First-principles data

| crystal | space group | method | result |
|---|---|---|---|
| Ca3Fe2Zr2SiO12 | I4_1/acd | DFT-HSE06 | calculated E_g (direct) 4.35 eV |
| Cu2NiSnO4 | P2/m | DFT-HSE06 | calculated band gap 2.02 eV |